crystal, space group, case, functional, remark, result
ZrMoWO8, Cm, +1.5% uniaxial deformation along [010], GLLB-SC, doubtful, directional harmonic mean hole mass ⟨1/m_h*⟩⁻¹ 2.367 mₑ
CaC2, I4/mmm, +3% biaxial strain in the (001) plane, optB88-vdW, -, directional harmonic mean hole mass ⟨1/m_h*⟩⁻¹ 2.447 mₑ; E(ε) − E(0) 10.60 meV atom⁻¹; average in-plane stress (σ_xx + σ_yy)/2 (tensile > 0) 3.307 GPa
GaAl4As2Sb3, I-4m2, -1.5% isotropic strain within the (001) plane, r²SCAN+D4, -, directional harmonic mean hole mass ⟨1/m_h*⟩⁻¹ 0.205 mₑ; E(ε) − E(0) 3.773 meV atom⁻¹; average in-plane stress (σ_xx + σ_yy)/2 (tensile > 0) -1.548 GPa
C14H8Se2, Pbca, at 2 gigapascals, r²SCAN+D3(BJ), -, directional harmonic mean hole mass ⟨1/m_h*⟩⁻¹ 1.138 mₑ
MgZn3SeTe3, R3m, in the unit cell of MgCd3SeTe3, SG4, -, directional harmonic mean hole mass ⟨1/m_h*⟩⁻¹ 0.184 mₑ
Mg2Zn5S4Se3, R3m, -, DFT (r2SCAN), -, directional harmonic mean hole mass ⟨1/m_h*⟩⁻¹ 0.453 mₑ
lutetium sesquisulfide, R-3m, -1% isotropic strain within the (0001) plane, rev-vdW-DF2, -, directional harmonic mean hole mass ⟨1/m_h*⟩⁻¹ 0.715 mₑ; E(ε) − E(0) 2.108 meV atom⁻¹; average in-plane stress (σ_xx + σ_yy)/2 (tensile > 0) -1.270 GPa
C4H8N10O8, P-1, "(010)-plane biaxial strain: +1.6%, cell clamped out of plane", HSE06+D3(BJ), doubtful, directional harmonic mean hole mass ⟨1/m_h*⟩⁻¹ 8.065 mₑ
SrSbAsO6, P312, -, DFT (r2SCAN), doubtful, directional harmonic mean hole mass ⟨1/m_h*⟩⁻¹ 4.428 mₑ
NaPbRhH6, F-43m, -, DFT (PBEsol), -, directional harmonic mean hole mass ⟨1/m_h*⟩⁻¹ 0.961 mₑ
chromium thiochloride, Pmmn, +1% isotropic strain within the (001) plane, r²SCAN+rVV10, -, directional harmonic mean hole mass ⟨1/m_h*⟩⁻¹ 0.859 mₑ; max. atomic spin moment m_s 3.050 μ_B; E(ε) − E(0) 1.833 meV atom⁻¹; average in-plane stress (σ_xx + σ_yy)/2 (tensile > 0) 1.566 GPa
B6NP5, Pmm2, +3% biaxial strain in the (001) plane, DFT (r2SCAN), -, directional harmonic mean hole mass ⟨1/m_h*⟩⁻¹ 0.293 mₑ; median photon energy of the optical transitions 6.461 eV; E(ε) − E(0) 23.88 meV atom⁻¹; average in-plane stress (σ_xx + σ_yy)/2 (tensile > 0) 11.60 GPa